When trigonal Mg$_{2}$CdO$_{3}$ in P$\bar{3}$m1, no. 164 is calculated with Boltzmann equation in r²SCAN, the off-diagonal fraction κ$_{OD}$/κ$_{L}$ at 300 K (BTE, r2SCAN) is 3.73 %, the ratio of maximum to minimum directional lattice thermal conductivity at 300 K from the Boltzmann transport equation with the r2SCAN functional is 1.46, the κ$_{lat}$ along the lowest-conductivity axis (T = 300 K, BTE, r²SCAN) is 7.99 W m⁻¹ K⁻¹, the r2SCAN BTE mode-averaged phonon linewidth normalized by frequency at 300 K is 1.88 %, the orientation-averaged phonon thermal conductivity at 300 K from r²SCAN Boltzmann transport calculations is 10.42 W m⁻¹ K⁻¹ and the isotropically averaged lattice contribution to the thermal conductivity for a crystallite size of 20 nm at 300 K (DFT, r2SCAN) is 5.26 W m⁻¹ K⁻¹.

When tetragonal Y$_{5}$AgTe$_{4}$ in I4/m, no. 87 is calculated with Boltzmann equation in r²SCAN, the off-diagonal fraction κ$_{OD}$/κ$_{L}$ at 300 K (BTE, r2SCAN) is 3.40 % and the r2SCAN BTE mode-averaged phonon linewidth normalized by frequency at 300 K is 0.88 %.

We ran Boltzmann equation in r²SCAN+rVV10 on hexagonal CeOBr$_{2}$ in P6$_{3}$/mmc, no. 194 and found that its off-diagonal fraction κ$_{OD}$/κ$_{L}$ at 300 K (BTE, r2SCAN) is 2.37 %, its ratio of maximum to minimum directional lattice thermal conductivity at 300 K from the Boltzmann transport equation with the r2SCAN functional is 3.95, its κ$_{lat}$ along the lowest-conductivity axis (T = 300 K, BTE, r²SCAN) is 1.15 W m⁻¹ K⁻¹, its r2SCAN BTE mode-averaged phonon linewidth normalized by frequency at 300 K is 2.44 % and its orientation-averaged phonon thermal conductivity at 300 K from r²SCAN Boltzmann transport calculations is 3.42 W m⁻¹ K⁻¹.

We ran Boltzmann equation in r²SCAN+rVV10 on tetragonal AgZn$_{2}$GaS$_{4}$ in I$\bar{4}$2m, no. 121 and found that its off-diagonal fraction κ$_{OD}$/κ$_{L}$ at 300 K (BTE, r2SCAN) is 2.92 %, its ratio of maximum to minimum directional lattice thermal conductivity at 300 K from the Boltzmann transport equation with the r2SCAN functional is 1.17, its κ$_{lat}$ along the lowest-conductivity axis (T = 300 K, BTE, r²SCAN) is 4.09 W m⁻¹ K⁻¹, its r2SCAN BTE mode-averaged phonon linewidth normalized by frequency at 300 K is 1.54 % and its orientation-averaged phonon thermal conductivity at 300 K from r²SCAN Boltzmann transport calculations is 4.55 W m⁻¹ K⁻¹.